First-principles data

formula, case, theory, remark, minimum O-Al distance between adsorbate O and surface Al [Å], "largest C-O bond length change, adsorbed minus free molecule [Å]"
CO₂ on non-crystalline Al₂O₃ with 7.2 F per nm², "coverage 0.90 per nm², intact", r2SCAN+rVV10, "one small patch, and a learned potential made the glass; the surface is metastable, as it has a lower form", 2.10, 0.017